Calculated properties

Crystal & Symmetry & Case & Method & DOS within ~0.2 eV of E$_{F}$ [states/eV per atom] & ΔE vs. the undeformed cell [meV/atom] & Average in-plane stress (tensile positive) [GPa] \\
\hline
orthorhombic IrWO$_{5}$ & Amm2 & (001) biaxial strain, ε = +0.8% & DFT-PBEsol & 0.269 & 3.115 & 4.763 \\